Simulation summary

Q: What does HSE give for K2AgSb (space group Cmcm) (-0.75% uniaxial strain along [100])?
A: The calculated minimum direct band gap is 1.954 eV, the E(ε) − E(0) is 0.245 meV per atom and the uniaxial stress (+ tensile, − compressive) is -0.278 GPa.

Q: What does PBEsol+D4 give for indium dibromide (space group C2/m) (remark: without LO-TO splitting)?
A: The highest-frequency Γ mode without LO–TO splitting is 240 cm^-1.

Q: What does GGA-PBEsol give for ZrMoSi6 (space group P4/mmm)?
A: The mean density of states in a window of roughly ±0.2 eV centred on EF is 0.630 states/eV per atom, the spin polarization near EF is -3.01 % and the largest atomic spin magnetic moment is 0.210 μ_B.

Q: What does GGA-PBEsol give for FeCoNi2 (space group P4/mmm) (+1% biaxial strain in the (001) plane)?
A: The lowest q = 0 optical phonon frequency ν_opt (minus sign if imaginary) is 201.7 cm^-1.

Task: estimate the TM result for Zr2GeN (space group P63/mmc).
Answer: mean density of states in a window of roughly ±0.2 eV centred on EF 0.403 states/eV per atom

Q: What does GGA-PBEsol give for RbHI2 (space group I4/mcm) (remark: without LO-TO splitting)?
A: The highest-frequency Γ mode without LO–TO splitting is 899 cm^-1.

Task: estimate the r²SCAN result for Sc3N2 (space group P-3m1) (+1% biaxial strain in the (0001) plane) (remark: without LO-TO splitting).
Answer: highest-frequency Γ mode without LO–TO splitting 530 cm^-1

Q: What does GGA-PBEsol give for platinum silicide (space group P4/nmm)?
A: The incompressibility is 203 GPa.

Task: estimate the r2SCAN+SOC result for Cu5Au (space group P2/m).
Answer: cell volume per atom 12.5 Å³/atom

Q: What does SevenNet-0+D3(BJ) (machine-learned potential) give for BaRhAsO6 (space group P312)?
A: The cell volume per atom is 14.6 Å³/atom.

Task: estimate the LDA result for AgHf2Ti (space group P4/mmm).
Answer: cell volume per atom 18.3 Å³/atom

Task: estimate the r2SCAN+D3(BJ) result for Sr2CaIn2As4 (space group C2/m).
Answer: cell volume per atom 27.8 Å³/atom

Q: What does HSE give for TlHfS2Cl (space group P21/m) (+3% uniaxial strain along [010])?
A: The calculated Eg is 2.22 eV.

Task: estimate the r²SCAN result for CsSnP (space group R3m).
Answer: calculated minimum direct band gap 0.831 eV

Q: What does GGA-PBEsol give for RhPt2NiAl4 (space group Cmmm)?
A: The mean density of states in a window of roughly ±0.2 eV centred on EF is 0.408 states/eV per atom.

Task: estimate the GGA-PBEsol result for Cs3As2Cl9 (space group P-3m1) (remark: without LO-TO splitting).
Answer: highest-frequency Γ mode without LO–TO splitting 319 cm^-1